Computed values

PbS6Sn5 [C2/m, no. 12] was studied in r2SCAN, where its density equals 5.533 g/cm³, its mean distance to the nearest neighbour equals 2.862 Å, its lattice constant a equals 7.154 Å, its lattice constant b equals 12.36 Å, its lattice constant c equals 7.146 Å and its β of the conventional cell equals 109.4 °.
Within r2SCAN, Fe5Ir [C2/m, no. 12] is found to have a density of 10.58 g/cm³, a mean distance to the nearest neighbour of 2.497 Å, a lattice constant a of 9.249 Å, a lattice constant b of 2.900 Å, a lattice constant c of 5.815 Å and a β of the conventional cell of 108.5 °.